Crystal	Space group	Method	PBEsol volume at 300 K including vibrational effects [Å³ per atom]
cubic CoNiBe2	Fm-3m	PBEsol, at 300 K with vibrations	8.60